Computed values

We ran DFT-PBEsol on normal spinel Mg₂SnO₄ and found that its cell volume per atom is 11.3 Å3/atom. We ran PET-OMAD-S (machine-learned potential) on an ordered Mg₀.₂₅Zn₀.₇₅O(112̄0) slab (P3m1, trigonal) (d_slab = 8.1 Å) and found that its surface energy per unit area is 1.15 J m⁻².